[PET-MAD (a learned potential, repeats: 2x2x1)] Ge hopping along O-Ge(for Si⁴⁺)-O at a Si(001)/SiO2 interface, model A (around 1: Si-O-Si 118° and 132°) at +1.0% strain: E_f (relative to the atom in c-Si) = 3.04 eV, reaction energy of the hop = -0.643 eV
[PET-MAD (a learned potential)] Ru (10-12) grain boundary with C at interstitial site 1 and substitutional S at the tight site: energy of segregation per defect = -0.158 eV, excess free volume = 1.33 Å
[r²SCAN] selenium replacing silicon at site 4 (surrounded by 2 Ti and 3 Si) in atomic plane 2 of sample 23 of an amorphous Ti0.50Si0.50 contact on silicon: change in volume relative to the undoped structure = 8.26 Å3, energy retained once the dopant has been removed = 0.00079 eV, unsigned residual change in volume following dopant removal = 0.24 Å3
[PET-MAD (a learned potential)] Σ13(510) grain boundary in Cu with S in hole 1 and O in hole 3 and its roomy atom taken out and its tight atom taken out: energy of segregation per defect = -0.943 eV, excess free volume = 1.28 Å
[r2SCAN (VASP, unrelaxed, k points: 4)] sample 1 of the contact of amorphous Ti0.33Si0.67 on silicon with Si replaced by Ga at plane 4, site 1 (4 Si neighbours): impurity segregation energy from the bulk = -0.202 eV, n-SBH change = 0.543 eV
[CCSD(T) at the basis limit] loss of C2H4 from H3Si–CH2CH2F: reaction barrier height ΔE‡ = 1.469 eV, energy of reaction (ΔrE) = -0.836 eV
[r2SCAN (VASP, relaxed)] interstitial Ga in the amorphous film of an a-Ti0.50Ge0.50/Ge contact (site 1, coordinated by 4 Ge, sample 4): impurity segregation energy from the bulk = 0.53 eV, n-SBH change = -0.142 eV, change in volume relative to the undoped structure = 3.17 Å3
[r²SCAN] Σ = 3 (112) boundary in molybdenum with S_Mo at the site of large free volume: energy of segregation per defect = -1.24 eV, grain boundary energy (GBE) = -0.95 J m⁻², excess free volume = 0.987 Å, resistance-area product = 1.128 fΩ m²